At the HSE06@PBE level, stannic sulfide (SnS2) [No. 122] (+1.2% biaxial strain in the (001) plane) shows a calculated smallest direct gap of 2.869 eV. Experiment gives unstrained SnS2 (CdI2 type (C6), P-3m1) a smallest direct gap of 2.88 eV (direct transition, optical absorption).